DFT results

1. CsLa2CuSe4 (Cmcm), (130) surface, ending in half a plane of Cu over Cs, from the bulk band edges: r2SCAN+rVV10 CBM depth below vacuum 3.0 eV
2. Zn3Te2Se (Cc), (101) surface, ending in Zn over ZnTe2Se, from the bulk band edges: r2SCAN+rVV10 CBM depth below vacuum 3.8 eV
3. Zn2SiO4 phase II(0 0 1) slab, outermost layer 2 O, subsurface a half layer of Zn and Si, from the bulk band edges: HSE06 CBM depth below vacuum 3.8 eV
4. Mn2SnS4(1 1 0) slab (Cmmm), outermost layer a half layer of Mn, subsurface 2 S, from the bulk band edges: r2SCAN CBM depth below vacuum 3.9 eV